With r²SCAN, we obtain for K2CdSiTe4 (space group I-42m) (I-42m order with 33% unlike pairs) an energy relative to the I-42m order with 100% unlike pairs of 80.38 meV/atom.

With r²SCAN, we obtain for Na2ZnSnSe4 (space group I-42m) (I-42m-type order, 33% pairs of dissimilar atoms) an energy relative to the I-42m order with 100% unlike pairs of 59.49 meV/atom.

With vdW-DF2, we obtain for BeTl2GeTe4 (space group I-42m) (I-42m-type order, 33% pairs of dissimilar atoms) (remark: doubtful: it includes the strain energy of another functional's geometry) an energy relative to the I-42m order with 100% unlike pairs of 43.56 meV/atom.